| Formula | Space group | Case | Method | Remark | Result |
|---|---|---|---|---|---|
| (10-10)-oriented Fe$_{2}$Rh$_{3}$Cu surface | P-3m1, #164 | 3.6 Å thin film | r²SCAN | - | surface formation energy 2.36 J m⁻² |
| LaIrAl$_{3}$ | - | (100) surface slab, thickness of about 9 Å, with substitution of the outermost Al by Ge | rev-vdW-DF2 | - | workfunction 4.07 eV |
| Ni5AuInCo | Immm | - | r²SCAN | - | DOS within ~0.4 eV of E$_{F}$ 0.855 states/eV per atom; spin polarisation in the vicinity of the Fermi level -62.43 %; largest local spin magnetic moment μ$_{spin}$ 2.196 μ_B; formation energy referenced to the I4/mmm phases of Ni$_{5}$AuIn$_{2}$ and Ni$_{5}$AuCo$_{2}$ 43.44 meV atom⁻¹ |
| Ga$_{3}$Al$_{3}$P$_{5}$As | P2, #3 | Zn$_{\mathrm{Al}}$ (next to 1 As and 3 P), 1/6 substitution | MS0 | doubtful: it includes the strain energy of another functional's geometry | energy of substitution 1.93 eV |
| TiTaGe | I4/mmm | - | r²SCAN | - | cell length a 3.795 Å; cell parameter along the c axis 14.21 Å; D$_{calc}$ 9.784 g/cc; average nearest-neighbour interatomic distance 2.636 Å; average distance between Ti and its 5 nearest neighbours 2.697 Å |
| Y$_{4}$As$_{3}$Te | P6$_{3}$/mmc, #194 | I$_{\mathrm{Te}}$, 1/6 substitution | HSE | - | DOS within ~0.4 eV of E$_{F}$ 0.249 states/eV per atom |
| (001)-oriented orthorhombic YbCoO$_{3}$ surface | - | 10.0 Å thin film | r²SCAN | 4f levels left out | electron affinity 4.61 eV |
| Cs$_{2}$Rh$_{2}$Se$_{3}$S | Cm, #8 | - | HSE | doubtful | m$_{h}$* (harmonic average over directions) 1.067 m_e |
| Pd$_{4}$Ag$_{3}$ | C2/m, #12 | - | r²SCAN | - | calculated E$_{g}$ 0.00 eV |
| SrAgCrTe3 | P21/m | (010) surface, 6.3 Å film | r2SCAN+rVV10 | - | calculated E$_{g}$ 0.00 eV |
| YZr$_{4}$N$_{4}$ | I4/m, #87 | C$_{\mathrm{N}}$, 1/16 substitution | SOGGA11 | doubtful: it includes the strain energy of another functional's geometry | energy of substitution 1.13 eV |
| KCu2BiCl6 | R-3 | neutral Bi vacancy, 40-atom cell | r²SCAN | - | average outward relaxation of the first-neighbor shell around the defect 0.051 Å; maximum host-atom displacement Δr$_{max}$ 0.882 Å |
| Ba$_{4}$SrIn$_{6}$ | P-6m2, #187 | V$_{\mathrm{In}}^{0}$ (5-fold site), pure-element reservoirs, 33-atom supercell | r²SCAN | - | defect formation energy 1.23 eV |
| Y$_{3}$MnAl$_{3}$Si$_{2}$ | P-62m, #189 | - | HSE | not the ground state | net magnetization 0.35 Bohr magnetons per atom |
| MnVSe3 | Pm | neutral Se vacancy (next to 3 Mn and 1 V), 30-atom cell, from the pure elements | rVV10 | doubtful: the cells may be in different spin or electronic states, so their differences needn't come from the stated change | defect formation energy 2.17 eV |
| Ag$_{2}$NiCr$_{2}$Se$_{6}$ | C2/m, #12 | Ni$_{\mathrm{Cr}}^{0}$, simulation box of 33 atoms | GGA-PBEsol | - | DOS within ~0.4 eV of E$_{F}$ 0.457 states/eV per atom; spin polarisation in the vicinity of the Fermi level 4.21 %; total spin moment m$_{s}$ of the cell 2.71 μ_B; largest local spin magnetic moment μ$_{spin}$ 2.700 μ_B |